α-In₂Se₃-type In₂S₃ bilayer with the fourfold sides facing outward, sliding AbBcA BaCcB → AbBcA CbAaC, at -2% biaxial strain, sites lettered from the bottom, anions in capitals
functional: rev-vdW-DF2
remark: not checked against measurements; a layer's own planes slip at some shifts, so it may keep its form only by symmetry
shear domain wall energy (Frenkel-Kontorova model): 0.674 eV/nm
tensile-type domain boundary energy (Frenkel-Kontorova): 1.253 eV/nm
tensile domain wall width (Frenkel-Kontorova model): 6.49 nm

bilayer of H-WSTe (Te-W-S from the bottom) on H-WSTe (S-W-Te from the bottom) sliding from AbA BcB to AbA CaC stacking, sites lettered from the bottom, anions in capitals
functional: r²SCAN+rVV10
remark: not checked against measurements
shear domain wall energy (Frenkel-Kontorova model): 0.826 eV/nm
tensile-type domain boundary energy (Frenkel-Kontorova): 1.285 eV/nm
tensile domain wall width (Frenkel-Kontorova model): 7.61 nm

bilayer of BiTeI (I-Bi-Te from the bottom) on BiTeI (Te-Bi-I from the bottom) sliding from AbC AcB to AbC BaC stacking, sites lettered from the bottom, anions in capitals
functional: optB86b-vdW
remark: not checked against measurements; sensitive to the choice of valence shells
shear domain wall energy (Frenkel-Kontorova model): 0.445 eV/nm
tensile-type domain boundary energy (Frenkel-Kontorova): 0.744 eV/nm
tensile domain wall width (Frenkel-Kontorova model): 5.07 nm

a parallel bilayer of MoSi2N4 sliding from AbBcBbA BcCaCcB to AbBcBbA CaAbAaC stacking, under a vertical pressure of 1 GPa, sites lettered from the bottom, anions in capitals
functional: r²SCAN+rVV10
remark: not checked against measurements
shear domain wall energy (Frenkel-Kontorova model): 1.856 eV/nm
tensile-type domain boundary energy (Frenkel-Kontorova): 3.113 eV/nm
tensile domain wall width (Frenkel-Kontorova model): 10.66 nm

two-layer MoSSe stack with atomic planes S, Mo, Se, Se, Mo, S from bottom to top, under interlayer sliding from AbA BcB into AbA CaC stacking, at +4% biaxial strain, sites lettered from the bottom, anions in capitals
functional: rev-vdW-DF2
remark: not checked against measurements; sensitive to the choice of valence shells
shear domain wall energy (Frenkel-Kontorova model): 0.845 eV/nm
tensile-type domain boundary energy (Frenkel-Kontorova): 1.367 eV/nm
tensile domain wall width (Frenkel-Kontorova model): 5.38 nm

parallel-oriented bilayer of GaSe-type AlTe sliding with AbbA BccB as the initial and AbbA CaaC as the final stacking, sites lettered from the bottom, anions in capitals
functional: optB86b-vdW
remark: not checked against measurements; sensitive to the choice of valence shells
shear domain wall energy (Frenkel-Kontorova model): 0.676 eV/nm
tensile-type domain boundary energy (Frenkel-Kontorova): 1.093 eV/nm
tensile domain wall width (Frenkel-Kontorova model): 6.39 nm